DFT results

| formula | space group | case | theory | remark | result | measured |
|---|---|---|---|---|---|---|
| KGaH4 | F-43m | - | DFT-HSE06 | - | calculated smallest direct gap 6.158 eV | - |
| Na2YBiTe3Se | Pm | -2% isotropic strain within the (010) plane | HISS | - | calculated smallest direct gap 2.431 eV | - |
| RbNaTeBr4Cl2 | C2 | - | HSE12 | - | calculated smallest direct gap 3.763 eV; shear modulus (Hill average) 3.43 GPa; Young's modulus (Hill average) 9.15 GPa; Poisson's ratio (Hill average) 0.334; longitudinal speed of sound in a polycrystal 2.123 km/s; transverse speed of sound in a polycrystal 1.060 km/s | - |
| ordered GaAs0.2Sb0.8 | Imm2 | - | HSEsol | - | calculated smallest direct gap 0.562 eV | GaAs0.2Sb0.8 (alloy, F-43m): band gap 0.68 eV (polycrystal, 300 K, optical) |
| Bi2Te3 | R-3c | - | DFT-HSE06 | doubtful | calculated smallest direct gap 1.145 eV | Bi2Te3 (R-3m): smallest direct gap 0.18 eV |
| ScGeIO6 | P312 | on the lattice of ScPbIO6 | DFT-HSE06 | - | calculated smallest direct gap 3.485 eV | - |
| Cs2Li4Br5Cl | I-42m | at 0.5 GPa | r²SCAN0 | - | calculated smallest direct gap 7.034 eV | - |
| Na3Ta2NbO9 | Cmmm | - | DFT-PBEsol | - | calculated smallest direct gap 2.270 eV | - |
| K2PtTe2 | Immm | - | DFT-HSE06 | - | calculated smallest direct gap 2.165 eV | - |
| Pb3GeSe4 | R-3m | at the lattice parameters of Pb3SnSe4 | DFT-HSE06 | - | calculated smallest direct gap 0.640 eV | - |
| Lu2YAlO6 | R-3 | - | DFT-HSE06 | - | calculated smallest direct gap 5.660 eV | - |
| Ge2N2O | Cmc21 | +2% uniaxial strain along [010] | MGGAC | - | calculated smallest direct gap 3.989 eV | - |
| LaH2I | R-3m | - | r²SCAN+D3(BJ) | - | calculated smallest direct gap 2.990 eV | - |
| ScInAl2N4 | Cm | - | DFT-r2SCAN | - | calculated smallest direct gap 2.622 eV | - |
| Ga3TeSe2 | Cm | -1% isotropic strain within the (001) plane | HSE06+D3(BJ) | - | calculated smallest direct gap 1.447 eV; energy relative to the unstrained cell 1.270 meV/atom; mean in-plane stress, positive in tension -0.834 GPa | - |
| TiSi3C4 | R3m | at 8 GPa | DFT-HSE06 | - | calculated smallest direct gap 2.374 eV | - |